First-principles data

amorphous GaZnO_x (Ga/Zn = 1/1), Ga atom (neighbours O at 1.84, 1.84, 1.85 and 1.91 Å; nearest metal Ga at 3.12 Å; 4.7 Å from the defect) at an O vacancy (charge +1; the missing O was bonded to 2 Ga and 1 Zn; nearest metals Ga at 1.6 Å, Zn at 2.6 Å, Ga at 2.7 Å, Ga at 3.1 Å and Zn at 3.2 Å)
functional: HSE06 on r²SCAN geometries
remark: not checked against measurements; a learned potential made the glass; this method's Ga and In couplings were 30 to 70% too small in two measured radicals; the isotropic part lacks core polarization; this form is never the stable one in HSE06
⁶⁹Ga isotropic hyperfine coupling constant: 26.9 MHz
smallest-magnitude principal component of the ⁶⁹Ga HFC tensor: 25.3 MHz
⁶⁹Ga hyperfine principal value (intermediate in magnitude): 26.0 MHz
largest-magnitude principal component of the gallium-69 hyperfine interaction: 29.5 MHz